eldfellite (NaFeS2O8), neutral vacant S site, supercell of 36 atoms by DFT-r2SCAN (remark: not the ground state) → mean radial displacement of the defect's first coordination shell (positive outward) -0.228 Å, largest host-atom relaxation distance 1.454 Å
ordered Cs0.5Na0.5PbBr3 (R3), neutral antisite Br on the Pb sublattice (site 1 of 2), supercell of 40 atoms by DFT-r2SCAN (remark: doubtful: the result may have an error that comes from the set-up or the analysis) → mean radial displacement of the defect's first coordination shell (positive outward) -0.183 Å
KCrO2 (potassium chromite) (P63/mmc), neutral vacant O site, supercell of 32 atoms by DFT-PBEsol (remark: not the ground state) → mean radial displacement of the defect's first coordination shell (positive outward) -0.001 Å, largest host-atom relaxation distance 0.034 Å
B3PAsSb (Cm), neutral vacant Sb site, supercell of 36 atoms by DFT-r2SCAN → mean radial displacement of the defect's first coordination shell (positive outward) 0.092 Å, largest host-atom relaxation distance 0.182 Å